Simulation summary

formula, case, theory, remark, result
amorphous In-Ga-Zn oxide (In:Ga:Zn = 3:1:2), "O atom (bonded to 4 In; 2.35 Å from the defect) at an O vacancy (charge 0; the missing O was bonded to 3 In and 1 Zn; nearest metals Zn at 1.5 Å, In at 2.0 Å, In at 2.4 Å, In at 2.7 Å and In at 3.4 Å)", LAK on r²SCAN geometries, such values missed their lab check; a learned potential made the glass; includes a lasting rearrangement of the glass, quadrupole coupling C_Q of ¹⁷O 1.71 MHz
amorphous GaZnO_x (Ga/Zn = 1/2), "O atom (bonded to 2 Ga and 1 Zn; 3.87 Å from the defect) at an O vacancy holding two H (charge +2; as one H on metal and a hydroxyl; the missing O was bonded to 2 Ga and 1 Zn; nearest metals Ga at 1.8 Å, Ga at 1.9 Å, Zn at 2.3 Å, Zn at 2.7 Å and Zn at 3.6 Å)", HSE06 on r²SCAN geometries, such values missed their lab check; a learned potential made the glass, quadrupole coupling C_Q of ¹⁷O 5.85 MHz
non-crystalline InGaZnO₄ formed by cooling at 270 kelvin per picosecond, "O atom (bonded to 1 In, 1 Ga and 2 Zn at 1.89 to 2.17 Å), quenched, defect-free, sample ID 1", r2SCAN meta-GGA, such values missed their lab check; a learned potential made the glass, quadrupole coupling C_Q of ¹⁷O -2.25 MHz; field-gradient asymmetry η 0.73
amorphous InZnO_x (In/Zn = 1/3), "O atom (neighbours Zn at 2.02 Å (which has 4 O), Zn at 2.04 Å (4 O), In at 2.13 Å (5 O), In at 2.57 Å (6 O), In at 2.62 Å (5 O); 1.77 Å from the defect) at an O vacancy (charge +2; the missing O was bonded to 3 In and 1 Zn; nearest metals In at 2.0 Å, In at 2.2 Å, In at 2.6 Å, Zn at 2.8 Å and Zn at 2.9 Å)", LAK on r²SCAN geometries, such values missed their lab check; a learned potential made the glass; includes a lasting rearrangement of the glass, quadrupole coupling C_Q of ¹⁷O -3.53 MHz; field-gradient asymmetry η 0.60
amorphous In₂O₃, "O atom (bonded to 3 In at 2.08 to 2.21 Å), quenched, defect-free, sample ID 2", HSE06 on r²SCAN geometries, such values missed their lab check; a learned potential made the glass, quadrupole coupling C_Q of ¹⁷O 6.00 MHz
amorphous indium gallium zinc oxide with an atomic ratio of In:Ga:Zn = 10:1:1, "O atom (bonded to 3 In and 1 Zn at 2.00 to 2.49 Å), quenched, defect-free, sample ID 1", r2SCAN meta-GGA, such values missed their lab check; a learned potential made the glass, quadrupole coupling C_Q of ¹⁷O 1.76 MHz; field-gradient asymmetry η 0.51
amorphous In-Ga-Zn oxide (In:Ga:Zn = 1:3:2), "O atom (bonded to 1 In, 2 Ga and 1 Zn at 1.90 to 2.24 Å), defect-free, quenched sample 2", r²SCAN with semicore states, "such values missed their lab check; a learned potential made the glass; the sign means little, as η is near 1", quadrupole coupling C_Q of ¹⁷O -2.29 MHz
amorphous InGaO_x (In/Ga = 1/1), "O atom (bonded to 3 In and 1 Ga; 3.48 Å from the defect) at an O vacancy (charge 0; the missing O was bonded to 1 In and 2 Ga; nearest metals Ga at 1.5 Å, Ga at 1.6 Å, In at 2.3 Å, In at 3.5 Å and Ga at 3.6 Å)", r2SCAN meta-GGA, such values missed their lab check; a learned potential made the glass; includes a lasting rearrangement of the glass, quadrupole coupling C_Q of ¹⁷O -2.26 MHz; field-gradient asymmetry η 0.25
amorphous indium gallium zinc oxide with an atomic ratio of In:Ga:Zn = 2:2:1, "O atom (bonded to 3 In and 1 Ga at 2.00 to 2.46 Å), quenched, defect-free, sample ID 2", HSE06 on r²SCAN geometries, such values missed their lab check; a learned potential made the glass, quadrupole coupling C_Q of ¹⁷O 3.22 MHz
amorphous indium gallium zinc oxide with an atomic ratio of In:Ga:Zn = 1:1:4, "O atom (bonded to 4 Zn; 3.93 Å from the defect) at an O vacancy holding two H (charge +2; as one H on metal and a hydroxyl; the missing O was bonded to 1 In and 3 Zn; nearest metals Zn at 1.9 Å, Zn at 2.0 Å, Zn at 2.4 Å, In at 2.6 Å and Ga at 3.1 Å)", HSE06 on r²SCAN geometries, such values missed their lab check; a learned potential made the glass, quadrupole coupling C_Q of ¹⁷O 2.86 MHz
amorphous indium gallium zinc oxide with an atomic ratio of In:Ga:Zn = 2:1:1, "O atom (bonded to 2 In and 2 Zn; 2.49 Å from the defect) at an O vacancy holding one H (charge -1; as H on metal; the missing O was bonded to 1 In, 1 Ga and 2 Zn; nearest metals In at 1.8 Å, Zn at 2.0 Å, Zn at 2.3 Å, Ga at 2.7 Å and Ga at 3.5 Å)", LAK on r²SCAN geometries, "such values missed their lab check; a learned potential made the glass; it may ionize in a larger cell; metals trap two of the electrons, and in HSE06 such forms are almost never as stable as charge +1", quadrupole coupling C_Q of ¹⁷O -1.50 MHz
amorphous In-Ga-Zn oxide (In:Ga:Zn = 1:4:1), "O atom (bonded to 1 In, 1 Ga and 1 Zn; 3.76 Å from the defect) at interstitial H (charge -1; as a hydroxyl; nearest metals Ga at 2.4 Å, Zn at 2.5 Å, Zn at 2.5 Å, Ga at 2.8 Å and In at 3.0 Å)", HSE06 on r²SCAN geometries, "such values missed their lab check; a learned potential made the glass; it may ionize in a larger cell; metals trap two of the electrons, and in HSE06 such forms are almost never as stable as charge +1", quadrupole coupling C_Q of ¹⁷O 5.46 MHz